r²SCAN predicts that Ta6AgAu3 [Amm2] has a mean distance from Au to its 14 nearest neighbours of 3.024 Å.